## GeSb2Se4 [R3m, No. 160]
HSE06 results
calculated minimum direct band gap: 0.32 eV
calculated SOC-corrected band gap: 0.08 eV
calculated spin-orbit-corrected direct band-gap energy: 0.08 eV